Within r2SCAN, YPt6Ga4 (space group P-6m2) is found to have a shortest Pt–Ga distance of 2.48 Å and a shortest Y–Pt distance of 3.14 Å.
Ru5Sc4Y (space group #123) was studied in r2SCAN, where its shear modulus equals 53.9 GPa, its modulus of elasticity equals 144 GPa, its ν equals 0.33, its calculated density equals 7.60 g/cm3, its bulk modulus under hydrostatic loading equals 144 GPa and its universal anisotropy index A^U equals 0.58.
NbAg3I2F6 (space group #12) was studied in r2SCAN shifted to the HSE06 gap, where its RI at 589 nm (vibration direction 38° from a) equals 1.89, its refractive index along the b axis at 589 nm equals 1.95 and its n(589 nm) at 40° from c equals 2.02.
Within r2SCAN, RhRuSe4 (space group P21/c) is found to have a real part of the dielectric function at 633 nm of 20 and an imaginary part of the dielectric constant at a wavelength of 633 nm of 13.